With r²SCAN, we obtain for hcp Ru (21-31) twin boundary, Al segregant (X_Ru substitutional at the GB, distance to GB plane 0.9 Å, one X atom per 0.93 nm²) (remark: this method missed its lab check) an energy change on moving the solute from a substitutional site in bulk Ru to the segregation site of -0.59 eV.